DFT results

With DFT (r2SCAN), we obtain for a Ta substitutional on Y (Ta_Y) in Mg7Y3Ru (P63/mmc, no. 194) (1 out of 12) an a-axis length of 10.15 Å, a lattice constant c of 6.014 Å, a mean distance between the dopant and its 2 nearest neighbours of 2.452 Å and a relative change in volume per atom of -1.649 %.
Calculations on Ca3LaInSnGe4 (Pm, no. 6) with BEEF-vdW yield an average volume per atom of 26 Å3/atom.